Task: estimate the HSEsol result for a (11-20) slab of KTlI2 in R-3m (t_film = 12.3 Å) (remark: doubtful: it includes the strain energy of another functional's geometry).
Answer: surface energy γ 0.2 J m⁻²